* alpha-cristobalite SiO2 (101) surface, single silanol coverage 4.9 /nm², reaction O-Ta(NMe2)4* + OH → O-Ta(NMe2)3(OH)* + NMe2 (ligand's substitution by a radical; following O-H* + Ta(NMe2)5 → O-Ta(NMe2)4* + HNMe2; the grafted Ta is bonded to one O of the surface), lateral cell area of 1.63 nm²: r²SCAN+rVV10 length of the new Ta-O bond in the product 2.02 Å
* hydroxylated hexagonal La2O3(0001), with 10.0 OH per nm², reaction O-Ta(NMe2)4* + H2O → O-Ta(NMe2)3(OH)* + HNMe2 (co-reactant's ligand exchange; following O-H* + Ta(NMe2)5 → O-Ta(NMe2)4* + HNMe2; the grafted Ta is bonded to one O of the surface), 1.20 nm² cell: r²SCAN+rVV10 length of the new Ta-O bond in the product 2.01 Å